1. gaseous Cl5Sb, the monomer of Sb2Cl10 (SMILES [Cl][Sb-]1([Cl])([Cl])([Cl])[Cl+][Sb-]([Cl])([Cl])([Cl])([Cl])[Cl+]1), from the crystal with space group P21/c, 4 formula units per primitive cell: rev-vdW-DF2 net dipole moment 0.00 D, lowest harmonic frequency ω_min 53 cm-1
2. single Ir adatom on bare hexagonal La2O3(0001), including any reaction with the surface: HSE06+D3(BJ)//r2SCAN+rVV10 (remark: the same calculation in r2SCAN+rVV10 missed its lab check; it reacts with the surface, and a lower structure may well be missing) E_bind vs. free atom (> 0 if bound) 2.88 eV
3. ordinary Si-O bond in the near-interface region of a-SiO₂ on a-InGaZnO₄, model 2, 2.1 Å into the amorphous SiO2 from interface 1, total charge 0, reaction: Si-O + a free H atom → Si• + H-O: HISS (remark: one path at one site in one model; an end point may not be fully relaxed; the path dips below its start; not checked against measurements) energy of the initial state relative to the neutral site alone and a free H atom 0.11 eV
4. gas-phase reaction AlEtCl2 → AlHCl2 + C2H4: ωB97M(2)//PBE0-D3(BJ) (remark: the same calculation in ωB97M-V missed its lab check) ΔH^‡(298 K), single step 159.7 kJ mol⁻¹
5. gaseous Mo(tBu)Cl5⁺, doublet, rearranged, cation of: (tert-butyl)pentachloromolybdenum: ωB97X-D3(BJ) Mo Hirshfeld charge 0.69 e, lowest Cl Hirshfeld atomic charge -0.01 e, highest net charge on an individual chlorine atom from Hirshfeld population analysis 0.04 e, net Hirshfeld spin population at the Mo site 0.77, minimum stockholder (Hirshfeld) spin population at an individual Cl atom 0.01, highest Hirshfeld spin population among the chlorine atoms 0.09
6. TiN(100) (clean surface), bis(ethylbenzene)molybdenum adsorbed on a full inhibitor layer of 3-hexyne (bound by hexyne → C6H9* + ½ H2; 2.8 per nm²), 1.78 nm² cell: r2SCAN+rVV10 (remark: not checked against measurements; a structure isn't fully relaxed; its electronic state is in doubt) molecular ΔE_ads (negative for binding) -0.79 eV
7. initially clean Ir(111) after adsorption of 11.8 F atoms per nm², reaction HF(g) → F(surface) + 1/2 H2(g), 0.76 nm² cell: r2SCAN+rVV10 (remark: this method missed its lab check) avg. reaction energy, zero to current coverage 0.20 eV
8. TaF5 adsorbed on a free monolayer of MoS2, coverage 0.72 per nm², intact: r2SCAN+rVV10 E_def,surf 0.02 eV, molecular deformation energy on adsorption 0.23 eV, adsorbate-surface interaction energy relative to the deformed fragments -0.78 eV, E_ads,nl (nonlocal dispersion part of the adsorption energy) -0.32 eV, change in zero-point vibrational energy on adsorption 0.01 eV, highest harmonic vibrational frequency of the adsorbate 725 cm-1
9. gaseous TiS, name: titanium monosulfide: binary-encounter-Bethe (BEB) theory on Hartree-Fock orbitals with an ωB97M-V threshold (remark: not checked against measurements; Hartree-Fock's electronic state may differ from DFT's) total electron ionization cross section at 50 eV 9.40 Å², total electron ionization cross section at 70 eV 9.16 Å², total electron ionization cross section at 100 eV 8.40 Å², total electron ionization cross section at 200 eV 6.24 Å², total electron ionization cross section at 500 eV 3.53 Å², total electron ionization cross section at 1000 eV 2.11 Å²
10. Mo(111) with adsorbed CH₂CH(CH)O: rev-vdW-DF2 shortest C–Mo bond length between adsorbate and surface 2.22 Å, shortest O–Mo bond length between adsorbate and surface 2.11 Å, longest C-H bond length in the adsorbate 1.12 Å, C–C bond length in the adsorbate 1.54 Å, C–O bond length in the adsorbate 1.49 Å
11. the gas-phase silylation Cu(Me-amd) + SiH4 → Cu(SiH3) + HMe-amd, HMe-amd: N,N'-dimethylacetamidine, Me-amd: N,N'-dimethylacetamidinate: ωB97M-V//ωB97X-D3(BJ) (remark: not checked against measurements) H(products) − H(reactants) at 298 K -12.3 kJ mol⁻¹, ΔG of reaction at 100 °C and 1 bar -21.6 kJ mol⁻¹, ΔG of reaction at 200 °C and 1 bar -24.5 kJ mol⁻¹, ΔG of reaction at 300 °C and 1 bar -27.5 kJ mol⁻¹, ΔG of reaction at 400 °C and 1 bar -30.6 kJ mol⁻¹
12. bare Mo(110) versus amorphous SiO2 with 4.1 OH per nm², initial uptake of (ethylcyclopentadienyl)(pyrrolyl)ruthenium with no inhibitor, precursor at 10 Pa: transition-state theory on rev-vdW-DF2//r2SCAN+rVV10 (no better than guessing on published processes) (remark: this method missed its lab check on sticking probabilities; first steps on ideal surfaces, not a film's selectivity; one patch of a glass that a learned potential made; the slab has a lower form; this approach missed its lab check on selectivity; uptake on Mo(110) may be too high; uptake on SiO2 is rough) lg of the substrate-to-substrate uptake rate ratio, Mo(110) divided by SiO₂, T = 250 °C 5.6, lg of the substrate-to-substrate uptake rate ratio, Mo(110) divided by SiO₂, T = 350 °C 4.8